Simulation summary

[rev-vdW-DF2] bare ZrN(100), ordered monolayer of the amine C8H19N (R-NH2 → RNH2*, R = octyl), 3.18 molecules per nm², 1 per cell: number of gauche bonds in the tails = 0 per cell, mean number of bonds to the surface = 1 per molecule, bond length from the molecule's N to the surface's Zr = 2.45 Å
[rev-vdW-DF2] bare GaN(10-10), ordered monolayer of the carboxylic acid C12H25NO2 (R-COOH → RCOO* + H*, R = 11-aminoundecyl, H* on a surface anion), 2.43 molecules per nm², 2 per cell: number of gauche bonds in the tails = 0 per cell, mean number of bonds to the surface = 2 per molecule, mean bond length from the molecule's O to the surface's Ga = 1.99 Å
[rev-vdW-DF2] hydroxylated rutile SnO2(110), with 4.7 terminal OH and 4.7 bridging OH per nm², ordered monolayer of the silanetriol C4H12O3Si (O-H* + R-Si(OH)3 → O-Si(OH)2R* + H2O, R = butyl), packing density 3.11 molecules/nm², 2 per supercell (remark: sensitive to the slab's thickness; the silanes aren't cross-linked; includes a rearrangement of the surface): number of gauche bonds in the tails = 0 per cell, mean number of bonds to the surface = 1 per molecule, mean bond length from the molecule's Si to the surface's O = 1.65 Å
[rev-vdW-DF2] unpassivated (010) face of β-Ga2O3, ordered monolayer of the carboxylic acid C9H18O2 (R-COOH → RCOO* + H*, R = octyl, H* on a surface anion), packing density 2.91 molecules/nm², 2 per supercell: number of gauche bonds in the tails = 0 per cell, mean number of bonds to the surface = 2 per molecule, mean bond length from the molecule's O to the surface's Ga = 2.02 Å
[rev-vdW-DF2] clean aluminum (111) surface, ordered monolayer of the sulfonic acid C8H18O3S (R-SO3H → RSO3* + ½ H2, R = octyl), packing density 3.63 molecules/nm², 1 per supercell: number of gauche bonds in the tails = 0 per cell, mean number of bonds to the surface = 2 per molecule, mean bond length from the molecule's O to the surface's Al = 1.94 Å
[rev-vdW-DF2] bare rutile GeO2(110), ordered monolayer of the sulfonic acid C8H18O3S (R-SO3H → RSO3* + H*, R = octyl, H* on a surface anion), 2.8 molecules per nm², 1 per cell (remark: sensitive to the slab's thickness): number of gauche bonds in the tails = 0 per cell, mean number of bonds to the surface = 2 per molecule, mean bond length from the molecule's O to the surface's Ge = 2.03 Å
[rev-vdW-DF2] clean palladium (111) surface, ordered monolayer of the phosphonic acid C12H27O3P (R-PO(OH)2 → RPO3H* + ½ H2, R = dodecyl), packing density 4.36 molecules/nm², 2 per supercell (remark: r2SCAN+rVV10's magnetism here may be an artefact; without spin, though the layer may be magnetic): number of gauche bonds in the tails = 0 per cell, mean number of bonds to the surface = 2 per molecule, mean bond length from the molecule's O to the surface's Pd = 2.16 Å
[rev-vdW-DF2] clean wz-ZnO(10-10) surface, ordered monolayer of the carboxylic acid C9H18O2 (R-COOH → RCOO* + H*, R = octyl, H* on a surface anion), packing density 2.98 molecules/nm², 1 per supercell: number of gauche bonds in the tails = 0 per cell, mean number of bonds to the surface = 2 per molecule, mean bond length from the molecule's O to the surface's Zn = 2.02 Å
[rev-vdW-DF2] unmodified MgO (100) surface, ordered monolayer of the sulfonic acid C4H10O3S (R-SO3H → RSO3* + H*, R = butyl, H* on a surface anion), packing density 3.25 molecules/nm², 2 per supercell: number of gauche bonds in the tails = 0 per cell, mean number of bonds to the surface = 2 per molecule, mean bond length from the molecule's O to the surface's Mg = 2.09 Å
[rev-vdW-DF2] H-covered diamond(111) with one H per top C site, ordered monolayer of the alkene C14H28 (C-H* + R-CH=CH2 → C-CH2CH2R*, R = dodecyl), packing density 4.56 molecules/nm², 1 per supercell: number of gauche bonds in the tails = 0 per cell, mean number of bonds to the surface = 1 per molecule, bond length from the molecule's C to the surface's C = 1.59 Å
[rev-vdW-DF2] pristine (0001) surface of hexagonal La2O3, ordered monolayer of the phosphonic acid C8H19O3P (R-PO(OH)2 → RPO3H* + H*, R = octyl, H* on a surface anion), packing density 3.74 molecules/nm², 2 per supercell (remark: protons moved, so the layer isn't quite the equation's product; includes a rearrangement of the surface): number of gauche bonds in the tails = 0 per cell, mean number of bonds to the surface = 7 per molecule, mean bond length from the molecule's O to the surface's La = 2.73 Å
[rev-vdW-DF2] clean platinum (111) surface, ordered monolayer of the carboxylic acid C5H10O2 (R-COOH → RCOO* + ½ H2, R = butyl), packing density 5 molecules/nm², 1 per supercell: number of gauche bonds in the tails = 0 per cell, mean number of bonds to the surface = 2 per molecule, mean bond length from the molecule's O to the surface's Pt = 2.12 Å
[rev-vdW-DF2] clean copper (110) surface, ordered monolayer of the thiol C12H26S (R-SH → RS* + ½ H2, R = dodecyl), packing density 5.58 molecules/nm², 1 per supercell (remark: without the metal adatoms that real thiolates bind): number of gauche bonds in the tails = 0 per cell, mean number of bonds to the surface = 2 per molecule, mean bond length from the molecule's S to the surface's Cu = 2.24 Å
[rev-vdW-DF2] bare tetragonal SrTiO3(001), TiO2-ended, ordered monolayer of the thiol C8H18S (R-SH → RS* + H*, R = octyl, H* on a surface anion), packing density 3.3 molecules/nm², 1 per supercell: number of gauche bonds in the tails = 0 per cell, mean number of bonds to the surface = 1 per molecule, bond length from the molecule's S to the surface's Ti = 2.33 Å
[rev-vdW-DF2] unmodified RuAl (110) surface, ordered monolayer of the phosphonic acid C8H19O3P (R-PO(OH)2 → RPO3H* + ½ H2, R = octyl), packing density 3.99 molecules/nm², 1 per supercell (remark: r2SCAN+rVV10's magnetism here may be an artefact): number of gauche bonds in the tails = 0 per cell, mean number of bonds to the surface = 2 per molecule, bond length from the molecule's O to the surface's Al = 1.89 Å, bond length from the molecule's O to the surface's Ru = 2.22 Å
[rev-vdW-DF2] clean rhodium (111) surface, ordered monolayer of the thiol C11H24OS (R-SH → RS* + ½ H2, R = 11-hydroxyundecyl), packing density 4.02 molecules/nm², 1 per supercell: number of gauche bonds in the tails = 0 per cell, mean number of bonds to the surface = 3 per molecule, mean bond length from the molecule's S to the surface's Rh = 2.49 Å
[rev-vdW-DF2] adsorbate-free monoclinic ZrO2(001) surface, ordered monolayer of the sulfonic acid C10H5F17O3S (R-SO3H → RSO3* + H*, R = 1H,1H,2H,2H-perfluorodecyl, H* on a surface anion), packing density 3.73 molecules/nm², 1 per supercell: number of gauche bonds in the tails = 0 per cell, mean number of bonds to the surface = 3 per molecule, mean bond length from the molecule's O to the surface's Zr = 2.42 Å
[rev-vdW-DF2] clean niobium (110) surface, ordered monolayer of the thiol C12H26S (R-SH → RS* + ½ H2, R = dodecyl), packing density 4.34 molecules/nm², 1 per supercell: number of gauche bonds in the tails = 0 per cell, mean number of bonds to the surface = 4 per molecule, mean bond length from the molecule's S to the surface's Nb = 2.59 Å
[rev-vdW-DF2] clean tantalum (110) surface, ordered monolayer of the sulfonic acid C12H26O3S (R-SO3H → RSO3* + ½ H2, R = dodecyl), packing density 4.35 molecules/nm², 1 per supercell: number of gauche bonds in the tails = 0 per cell, mean number of bonds to the surface = 3 per molecule, mean bond length from the molecule's O to the surface's Ta = 2.27 Å
[rev-vdW-DF2] rutile TiO2, clean (110) surface, ordered monolayer of the carboxylic acid C13H23F3O2 (R-COOH → RCOO* + H*, R = 12,12,12-trifluorododecyl, H* on a surface anion), packing density 2.61 molecules/nm², 1 per supercell (remark: sensitive to the slab's thickness): number of gauche bonds in the tails = 0 per cell, mean number of bonds to the surface = 2 per molecule, mean bond length from the molecule's O to the surface's Ti = 2.07 Å
[rev-vdW-DF2] bare Ru(10-10), ordered monolayer of the amine C12H27N (R-NH2 → RNH2*, R = dodecyl), 3.49 molecules per nm², 2 per cell: number of gauche bonds in the tails = 0 per cell, mean number of bonds to the surface = 1 per molecule, mean bond length from the molecule's N to the surface's Ru = 2.19 Å
[rev-vdW-DF2] α-quartz SiO2(0001) with a surface concentration of geminal silanols of 9.7 × 10¹⁴ cm⁻², ordered monolayer of the aminosilane C15H36N2Si (O-H* + R-SiMe2(NMe2) → O-SiMe2R* + HNMe2, R = 11-aminoundecyl), packing density 1.95 molecules/nm², 2 per supercell: number of gauche bonds in the tails = 0 per cell, mean number of bonds to the surface = 1 per molecule, mean bond length from the molecule's Si to the surface's O = 1.71 Å
[rev-vdW-DF2] unmodified AlN (10-10) surface, ordered monolayer of the alcohol C18H38O (R-OH → RO* + H*, R = octadecyl, H* on a surface anion), packing density 4.32 molecules/nm², 2 per supercell: number of gauche bonds in the tails = 0 per cell, mean number of bonds to the surface = 1 per molecule, mean bond length from the molecule's O to the surface's Al = 1.75 Å
[rev-vdW-DF2] Si(111), with one OH on each top Si atom, ordered monolayer of the silanetriol C10H7F17O3Si (O-H* + R-Si(OH)3 → O-Si(OH)2R* + H2O, R = 1H,1H,2H,2H-perfluorodecyl), 3.13 molecules per nm², 2 per cell (remark: the silanes aren't cross-linked): number of gauche bonds in the tails = 0 per cell, mean number of bonds to the surface = 1 per molecule, mean bond length from the molecule's Si to the surface's O = 1.63 Å
[rev-vdW-DF2] 4H-SiC(0001), with one OH on each top Si atom, ordered monolayer of the silanetriol C11H26O3Si (O-H* + R-Si(OH)3 → O-Si(OH)2R* + H2O, R = undecyl), 4.88 molecules per nm², 2 per cell (remark: on the hexagonally stacked one of this polytype's two terraces; the silanes aren't cross-linked): number of gauche bonds in the tails = 0 per cell, mean number of bonds to the surface = 1 per molecule, mean bond length from the molecule's Si to the surface's O = 1.69 Å
[rev-vdW-DF2] bare Mo(110), ordered monolayer of the carboxylic acid C12H25NO2 (R-COOH → RCOO* + ½ H2, R = 11-aminoundecyl), 4.09 molecules per nm², 2 per cell (remark: a carboxylate has bent over, and binds through its carbon too): number of gauche bonds in the tails = 0 per cell, mean number of bonds to the surface = 6 per molecule, mean bond length from the molecule's O to the surface's Mo = 2.18 Å, mean bond length from the molecule's C to the surface's Mo = 2.44 Å
[rev-vdW-DF2] clean silver (111) surface, ordered monolayer of the amine C18H39N (R-NH2 → RNH2*, R = octadecyl), packing density 5.56 molecules/nm², 2 per supercell (remark: not every molecule is bonded to the surface): number of gauche bonds in the tails = 0 per cell, mean number of bonds to the surface = 0.5 per molecule, bond length from the molecule's N to the surface's Ag = 2.46 Å
[rev-vdW-DF2] unmodified NiAl (110) surface, ordered monolayer of the amine C10H6F17N (R-NH2 → RNH2*, R = 1H,1H,2H,2H-perfluorodecyl), packing density 3.46 molecules/nm², 2 per supercell: number of gauche bonds in the tails = 0 per cell, mean number of bonds to the surface = 1 per molecule, mean bond length from the molecule's N to the surface's Al = 2.15 Å
[rev-vdW-DF2] clean iridium (111) surface, ordered monolayer of the phosphonic acid C10H6F17O3P (R-PO(OH)2 → RPO3H* + ½ H2, R = 1H,1H,2H,2H-perfluorodecyl), packing density 2.62 molecules/nm², 1 per supercell: number of gauche bonds in the tails = 1 per cell, mean number of bonds to the surface = 2 per molecule, mean bond length from the molecule's O to the surface's Ir = 2.13 Å